Simulation summary

Task: estimate the PBEsol+DMFT result for CuO2Br(11-20) in #166 (film 4.7 angstroms in thickness).
Answer: largest local d moment surviving at long times in the paramagnet 0.584 μ_B, largest equal-time local magnetic moment of any d shell 0.951 μ_B and effective mass enhancement 1.985

Task: estimate the PBEsol+DMFT result for MnFe2Pt4Ni4 in #71.
Answer: largest local d moment surviving at long times in the paramagnet 3.753 μ_B and largest equal-time local magnetic moment of any d shell 3.887 μ_B

Task: estimate the PBEsol+DMFT result for Fe-site Mn (Mn_Fe) in MgHfFe4 in #216 (1 out of 16).
Answer: largest local d moment surviving at long times in the paramagnet 1.350 μ_B and largest equal-time local magnetic moment of any d shell 2.377 μ_B

Task: estimate the PBEsol+DMFT result for barium ferroniobate (Ba2FeNbO6) in #123 (remark: not the ground state).
Answer: largest local d moment surviving at long times in the paramagnet 4.576 μ_B and largest equal-time local magnetic moment of any d shell 4.622 μ_B

Q: What does PBEsol+DMFT give for vanadium-site Cu (Cu_V) in magnesium orthovanadate (Mg3V2O8) in #64 (1 out of 4)?
A: The largest local d moment surviving at long times in the paramagnet is 0.013 μ_B and the largest equal-time local magnetic moment of any d shell is 0.595 μ_B.

Task: estimate the PBEsol+DMFT result for Ta2VN3 in P-6m2.
Answer: largest local d moment surviving at long times in the paramagnet 0.053 μ_B and largest equal-time local magnetic moment of any d shell 1.684 μ_B

Q: What does PBEsol+DMFT give for FeCo2S4 in #141?
A: The largest local d moment surviving at long times in the paramagnet is 1.052 μ_B and the largest equal-time local magnetic moment of any d shell is 2.075 μ_B.

Q: What does PBEsol+DMFT give for HfZrTi2Mn2Ru2 in #115?
A: The largest local d moment surviving at long times in the paramagnet is 0.527 μ_B, the largest equal-time local magnetic moment of any d shell is 1.960 μ_B and the effective mass enhancement is 1.406.

Task: estimate the PBEsol+DMFT result for the (100) surface of Ti3In in I4/mmm (4.0 Å film).
Answer: largest local d moment surviving at long times in the paramagnet 0.349 μ_B, largest equal-time local magnetic moment of any d shell 1.737 μ_B and effective mass enhancement 1.310

Q: What does PBEsol+DMFT give for titanium disilicide (TiSi2) in #11?
A: The largest local d moment surviving at long times in the paramagnet is 0.065 μ_B, the largest equal-time local magnetic moment of any d shell is 1.633 μ_B and the effective mass enhancement is 1.099.

Task: estimate the PBEsol+DMFT result for Ti4Co(100) in #87 (film 3.5 angstroms in thickness).
Answer: largest local d moment surviving at long times in the paramagnet 0.239 μ_B, largest equal-time local magnetic moment of any d shell 1.710 μ_B and effective mass enhancement 1.310

Task: estimate the PBEsol+DMFT result for Fe2CoNi4 in #160.
Answer: largest local d moment surviving at long times in the paramagnet 1.819 μ_B and largest equal-time local magnetic moment of any d shell 2.380 μ_B

Task: estimate the PBEsol+DMFT result for PdNiCu2(11-20) in #166 (film 3.9 angstroms in thickness).
Answer: largest local d moment surviving at long times in the paramagnet 0.681 μ_B, largest equal-time local magnetic moment of any d shell 1.018 μ_B and effective mass enhancement 2.571

Task: estimate the PBEsol+DMFT result for N-site C (C_N) (site 5 of 7) in Hf3Zr3TiN7 in #107 (14.3% C substitution).
Answer: largest local d moment surviving at long times in the paramagnet 0.143 μ_B and largest equal-time local magnetic moment of any d shell 1.424 μ_B

Q: What does PBEsol+DMFT give for NaGdCoWO6 in P21?
A: The largest local d moment surviving at long times in the paramagnet is 2.800 μ_B and the largest equal-time local magnetic moment of any d shell is 2.844 μ_B.

Task: estimate the PBEsol+DMFT result for rhodium(III) fluoride (RhF3) in #227.
Answer: largest local d moment surviving at long times in the paramagnet 0.000 μ_B and largest equal-time local magnetic moment of any d shell 0.816 μ_B

Q: What does PBEsol+DMFT give for Cr-site Mn (Mn_Cr) (site 1 of 3) in Cr3HfTi2N6 in #156 (1 out of 12)?
A: The largest local d moment surviving at long times in the paramagnet is 4.466 μ_B and the largest equal-time local magnetic moment of any d shell is 4.529 μ_B.

Task: estimate the PBEsol+DMFT result for FeIr2(001) in #12 (film 12.1 angstroms in thickness) (remark: not the ground state).
Answer: largest local d moment surviving at long times in the paramagnet 2.447 μ_B and largest equal-time local magnetic moment of any d shell 2.748 μ_B

Q: What does PBEsol+DMFT give for La2MnIr3P4 in #115?
A: The largest local d moment surviving at long times in the paramagnet is 1.675 μ_B and the largest equal-time local magnetic moment of any d shell is 2.492 μ_B.

Task: estimate the PBEsol+DMFT result for Ni-site Au (Au_Ni) (next to 3 Fe and 9 Ni) in FeNi4 in #166 (1 out of 28).
Answer: largest local d moment surviving at long times in the paramagnet 2.096 μ_B and largest equal-time local magnetic moment of any d shell 2.518 μ_B

Task: estimate the PBEsol+DMFT result for V2Sn2S5Se3 in #6.
Answer: largest local d moment surviving at long times in the paramagnet 0.958 μ_B and largest equal-time local magnetic moment of any d shell 1.949 μ_B

Task: estimate the PBEsol+DMFT result for palladium(II) selenite (PdSeO3) in #11.
Answer: largest local d moment surviving at long times in the paramagnet 0.028 μ_B and largest equal-time local magnetic moment of any d shell 0.789 μ_B

Task: estimate the PBEsol+DMFT result for a (10-10) slab of MnNi5 (approximately 7 Å in thickness, {11-20}-oriented with respect to the parent hexagonal axes).
Answer: largest local d moment surviving at long times in the paramagnet 3.534 μ_B and largest equal-time local magnetic moment of any d shell 3.686 μ_B

Q: What does PBEsol+DMFT give for PdNi7 in #225?
A: The largest local d moment surviving at long times in the paramagnet is 0.400 μ_B and the largest equal-time local magnetic moment of any d shell is 1.045 μ_B.

Q: What does PBEsol+DMFT give for ScVCr2O6 in R3?
A: The largest local d moment surviving at long times in the paramagnet is 2.893 μ_B and the largest equal-time local magnetic moment of any d shell is 3.036 μ_B.

Q: What does PBEsol+DMFT give for Sr2TiRuO6 in #225?
A: The largest local d moment surviving at long times in the paramagnet is 1.536 μ_B and the largest equal-time local magnetic moment of any d shell is 1.980 μ_B.

Q: What does PBEsol+DMFT give for Ta-site Ru (Ru_Ta) in tantalum disulphide (TaS2) in #166 (12.5% Ru substitution)?
A: The largest local d moment surviving at long times in the paramagnet is 0.048 μ_B and the largest equal-time local magnetic moment of any d shell is 1.441 μ_B.

Q: What does PBEsol+DMFT give for Ge-site Ti (Ti_Ge) in magnesium metagermanate ilmenite (1 out of 8)?
A: The largest local d moment surviving at long times in the paramagnet is 0.000 μ_B and the largest equal-time local magnetic moment of any d shell is 1.150 μ_B.

Q: What does PBEsol+DMFT give for a neutral Mn vacancy (site 2 of 2) in MgMn2P2O8F2 in P-1 (30-atom cell)?
A: The largest local d moment surviving at long times in the paramagnet is 3.907 μ_B and the largest equal-time local magnetic moment of any d shell is 3.997 μ_B.

Q: What does PBEsol+DMFT give for Co-site Zn (Zn_Co) in Heusler FeCo2Ga (25% Zn substitution)?
A: The largest local d moment surviving at long times in the paramagnet is 2.369 μ_B and the largest equal-time local magnetic moment of any d shell is 2.611 μ_B.

Task: estimate the PBEsol+DMFT result for Ti4C2SSe in #187.
Answer: largest local d moment surviving at long times in the paramagnet 0.080 μ_B and largest equal-time local magnetic moment of any d shell 1.558 μ_B

Q: What does PBEsol+DMFT give for Cr-site Sc (Sc_Cr) in AlB2-type chromium diboride in #191 (1 out of 8)?
A: The largest local d moment surviving at long times in the paramagnet is 1.137 μ_B and the largest equal-time local magnetic moment of any d shell is 2.173 μ_B.